Computed values

## KGaH₂ (Cmcm)
PBEsol results
remark: doubtful
relative permittivity εr (electronic contribution, averaged over directions): 6.523
long-wavelength index of refraction (isotropic average): 2.554

## Mn₂GaGe (Fm3̄m)
PBEsol results
net magnetization: 0.65 Bohr magnetons per atom